Simulation summary

Q: What does DFT-HSE06 give for cubic SrTiO3 in Pm-3m (+2% biaxial strain in the (001) plane)?
A: The calculated band gap is 3.23 eV.
In the lab, unstrained SrTiO3 (cubic perovskite, Pm-3m) shows a band gap of 3.2 eV.

Q: What does PET-OMat-S (machine-learned potential) give for PtPd2NiSi2 in P-4m2 (-0.75% biaxial strain in the (100) plane)?
A: The E_strained − E_unstrained is 1.140 meV atom⁻¹ and the mean in-plane stress (negative in compression) is -1.629 GPa.

Q: What does RPBE give for ordered W0.5Mo0.5 in #65 ((001) in-plane biaxial strain of -2.4%)?
A: The mean atomic volume is 15.7 A^3/atom.

Q: What does DFT-PBEsol give for SrCo2As2 in #139?
A: The mean atomic volume is 17.6 A^3/atom.

Task: estimate the DFT-r2SCAN result for a two-dimensional crystal of Zr3Se4S2.
Answer: ionization potential 6.08 eV

Q: What does GW (G0W0@PBE) give for AlBN2 in P3m1?
A: The calculated band gap is 5.57 eV.

Task: estimate the DFT-PBEsol result for ordered Ge0.25Sn0.75O2 in #115.
Answer: mean atomic volume 13.0 A^3/atom

Task: estimate the AM05 result for ordered Al0.5Sc0.25In0.25N in #10.
Answer: calculated direct band gap 1.865 eV

Task: estimate the DFT-PBE result for CdS in P63mc.
Answer: lattice constant a 4.201 Å, cell parameter along the c axis 13.70 Å, crystallographic density Dx 4.585 g/cc, nearest-neighbor distance averaged over all atoms 2.570 Å, distance from sulfur to the closest atom in its first coordination shell 2.569 Å and longest center-to-vertex distance in the S coordination polyhedron 2.573 Å
Experimentally, CdS (hexagonal, P63mc) has a density of 4.826 g/cm³ (single crystal, 298 K).

Task: estimate the DFT (LDA) result for Hg2SeTe in P3m1.
Answer: mean atomic volume 30.8 A^3/atom

Task: estimate the MS2 result for a two-dimensional crystal of CrPSe4 (in-plane strain: +6%, biaxial).
Answer: conduction band minimum below the vacuum level 5.14 eV

Task: estimate the HSE06@PBE result for PbSiC2 in #122 (using the SnSiC2 cell parameters).
Answer: calculated direct band gap 2.346 eV

Q: What does DFT-PBEsol give for Li8ZrO6 in R-3?
A: The harmonic mean of the directional hole effective masses is 1.299 m₀.

Q: What does DFT-PBE give for TiRuV4W2O20 in Pm (+2.4% uniaxial strain along [001], other dimensions held)?
A: The nearest-neighbor distance averaged over all atoms is 1.753 Å, the distance from oxygen to the closest atom in its first coordination shell is 1.677 Å and the longest center-to-vertex distance in the O coordination polyhedron is 2.035 Å.

Task: estimate the PBE+U result for Ba3Os2MnO9 in #156.
Answer: E_form -2.36 eV per atom

Task: estimate the DFT-PBE result for double perovskite Cs2AgAsCl6 in Fm-3m (+2.4% uniaxial strain along [001]).
Answer: mean atomic volume 29.7 A^3/atom